formula & space group & case & theory & remark & result & measured \\
\hline
Lu2NbVO8 & C2 & - & DFT (LDA) & - & calculated E_g 2.55 eV & - \\
tetragonal AuEuP & I-4m2 & - & DFT (r2SCAN) & - & compression modulus 79 GPa & - \\
HfGeO4 & Cmmm & - & LAK & - & onset energy of strong light absorption (abs. coeff. 10/μm) 5.764 eV; reflectance R at λ = 589 nm 11.93 %; real refractive index (589 nm) 2.055; optical constant k at λ = 589 nm 0.000; real refractive index (193 nm) 2.844; optical constant k at λ = 193 nm 0.644 & - \\
orthorhombic AsCd₂Cs₄Mg₂Sb₃ & Fmm2 & under an applied pressure of 1 GPa & PBE0-1/3 & - & calculated E_g 1.96 eV & - \\
K2CdTiO4 & I-4 & - & DFT (r2SCAN) & - & conduction-band effective mass 0.69 m_0 & - \\
tetragonal AlB₄N₅ & I-4 & - & DD-r²SCANH & - & calculated E_g 6.09 eV & - \\
HfNbS3Te & P3m1 & -1.5% uniaxial strain along [1-100] & MS-B86bl & - & calculated E_g 0.00 eV & - \\
trigonal C₃Ge₃PbSi₅ & P3m1 & - & PET-MAD-S 1.6 (machine-learned potential) & - & lowest zone-center optical phonon frequency (negative if imaginary) 12.02 cm^-1 & - \\
rhombohedral F₆GeTe & R-3 & under an applied pressure of 5 GPa & DFT (PBEsol) & - & atomic volume 14.1 Å³/atom & - \\
Ti8Mn3Ag & P4/mmm & - & optB88-vdW & - & calculated E_g 0.00 eV & - \\
orthorhombic CoW₅ & Cmmm & - & DFT (PBEsol) & - & lattice parameter a 4.351 Å; unit-cell parameter b 13.01 Å; cell parameter along the c axis 3.162 Å; ρ_calc 18.14 g cm⁻³; average nearest-neighbor distance 2.654 Å; distance from cobalt to the closest atom in its first coordination shell 2.657 Å & - \\
monoclinic Hf₂S₇SeZr₂ & Cm & - & AM05 & - & calculated E_g 0.33 eV & - \\
rhombohedral Se₆TeZn₇ & R3m & - & WC & - & calculated E_g 0.47 eV & - \\
hexagonal GeNiV & P-62m & - & SevenNet-l3i5 (machine-learned potential) & - & heat of formation -0.35 eV per atom & - \\
tetragonal LiO₄ScZn₂ & I-42m & - & hybrid DFT (HSE06) & - & calculated E_g 4.29 eV & - \\
rhombohedral InLuSe₂ & R-3m & - & DFT (PBEsol) & - & heat of formation -1.23 eV per atom & - \\
rhombohedral NScTi₂ & R3m & - & DFT (r2SCAN) & - & calculated E_g 0.00 eV & - \\
triclinic C₁₆H₄F₆P₂Se₂ & P-1 & under an applied pressure of 3 GPa & r²SCAN+D3(BJ) & doubtful: the cell isn't fully relaxed & directionally averaged hole effective mass (harmonic mean) 1.659 m_0 & - \\
rhombohedral HfLa₂O₆Sr & R-3 & - & SevenNet-l3i5 (machine-learned potential) & - & Voigt–Reuss–Hill shear modulus 51.79 GPa; E_Hill 131.4 GPa; elastic modulus C11 193.8 GPa; elastic modulus C12 84.11 GPa; elastic modulus C13 41.71 GPa; elastic modulus C33 147.7 GPa & - \\
triclinic C₆H₂B₂F₂Se₄ & P-1 & - & PET-MAD-S 1.6+D3(BJ) (machine-learned potential) & - & lowest zone-center optical phonon frequency (negative if imaginary) 36.24 cm^-1 & - \\
M-NbO₄Y & - & under +1.12% shear between [100] and [010] & DFT (LDA) & - & directionally averaged hole effective mass (harmonic mean) 1.706 m_0 & - \\
orthorhombic BiLi₉Sb₂ & Immm & (001) in-plane biaxial strain of +0.75% & DFT (PBEsol) & doubtful & conduction-band effective mass 0.36 m_0 & - \\
Mn2S3 & R-3c & - & HSE12 & - & max. atomic spin moment m_s 3.646 μB & - \\
bcc Y & - & under an applied pressure of 2 GPa & hybrid DFT (HSE06) & - & compression modulus 44 GPa & Y (P63/mmc) at ambient pressure: bulk modulus = 41.2 GPa (298 K) \\
Na2PbF2I4 & I4/mmm & - & SevenNet-l3i5 (machine-learned potential) & - & lowest zone-center optical phonon frequency (negative if imaginary) -66.79 cm^-1 & - \\
1T-SnSe2 & P-3m1 & - & DFT (PBEsol) & - & ρ_calc 5.943 g cm⁻³; average nearest-neighbor distance 2.714 Å; lattice parameter a 3.814 Å; cell parameter along the c axis 6.134 Å; avg. NN distance at the Sn site (6 neighbors) 2.714 Å & density = 6.01 g/cm³ (trigonal), a = 3.811 Å (CdI2 type (C6)) \\
rhombohedral GaInMgO₄ & R3m & (0001) in-plane biaxial strain of +1.6% & DFT (PBEsol) & - & strain energy per atom 4.712 meV per atom; mean in-plane stress (negative in compression) 4.122 GPa & - \\
infinite-layer YNiO2 & P4/mmm & - & DFT (PBEsol) & - & ρ_calc 6.668 g cm⁻³; average nearest-neighbor distance 2.038 Å; lattice parameter a 3.802 Å; cell parameter along the c axis 3.094 Å; avg. NN distance at the Y site (8 neighbors) 2.451 Å & - \\
CdGePAs & P1 & - & hybrid DFT (HSE06) & - & calculated E_g 1.06 eV & - \\
hexagonal NbSe₆Te₂W₃ & P-6m2 & - & DFT (r2SCAN) & doubtful: it includes the strain energy of another functional's geometry & heat of formation -0.54 eV per atom & - \\
hexagonal AgGa₃PdRhY₃ & P-6 & uniaxial strain ∥ [11-20]: +1.5%, transverse dimensions constant & hybrid DFT (HSE06) & - & density of states N(E) averaged over approximately E_F ± 0.2 eV 0.638 states/eV per atom; strain energy per atom 1.697 meV per atom; applied uniaxial stress (σ > 0 for tension) 1.837 GPa & - \\
monoclinic GeMnSe₄ & C2/m & ferromagnetic configuration & r²SCAN+rVV10 & - & atomic volume 21.9 Å³/atom & - \\